clean (111) surface of copper, reaction WCl5 → WCl4* + Cl*, 0.88 nm² surface unit cell by r2SCAN+rVV10 (remark: not checked against measurements) → final-state energy with products adsorbed, relative to reactants at infinite separation -3.07 eV
Pd2Sn (Pnma), r2SCAN structure, axes b < a < c by PBEsol → product of bulk resistivity and electron mean free path for current along a, with constant mean free path 13.9 ×10⁻¹⁶ Ω m², b-axis ρ₀λ figure of merit in the constant-mean-free-path approximation 12.3 ×10⁻¹⁶ Ω m², (ρ₀λ)_c, constant mean free path 17.7 ×10⁻¹⁶ Ω m², resistivity × mean free path (constant MFP, based on direction-averaged conductivity) 14.3 ×10⁻¹⁶ Ω m²
gas-phase dissociative ionization e⁻ + GeMe2I → GeMe2 + I⁺ + 2 e⁻ by ωB97M-V//ωB97X-D3(BJ) (remark: not checked against measurements; a structure keeps a stray imaginary mode) → thermodynamic threshold (T = 0 K) 12.11 eV
the gas-phase dissociative ionization e⁻ + HfF4(OMe2) → HfF3(OMe2) + F⁺ + 2 e⁻ by ωB97M-V//ωB97X-D3(BJ) (remark: not checked against measurements) → thermodynamic threshold (T = 0 K) 24.48 eV